First-principles data

| formula | case | functional | remark | energy required to remove the adatom from the surface to vacuum as a free atom [eV] |
|---|---|---|---|---|
| one Sb adatom on a θ-TaN(0001) slab whose next N layer is wholly NH | not reacted with the substrate | RPBE | the same calculation in r2SCAN+rVV10 missed its lab check; an idealized termination | 0.17 |
| a single Zn adatom on bare InP(110) | unreacted with the surface | HSE06+D3(BJ)//r2SCAN+rVV10 | the same calculation in r2SCAN+rVV10 missed its lab check; the intact adatom is only metastable | 1.04 |
| single In_ad on bare, dimerized Ge(100) (buckled, p(2×2)) | not reacted with the substrate | r2SCAN+rVV10 | this method missed its lab check | 2.53 |
| single rhenium adatom supported on monolayer HfS$_{2}$ in the 1T phase | not reacted with the substrate | r2SCAN+rVV10 | this method missed its lab check | 3.85 |
| one adsorbed Mn atom on an Pt(111) substrate | not reacted with the substrate | DFT (PBEsol) | the same calculation in r2SCAN+rVV10 missed its lab check | 4.36 |